Computed values

- ZnSc$_2$TiO$_6$ [#146]: MACE-MPA-0 (machine-learned potential) volume per atom 11.4 Å^3/atom
- NaLuO$_2$ [#141], +2.25% isotropic strain within the (001) plane: optB88-vdW volume per atom 13.3 Å^3/atom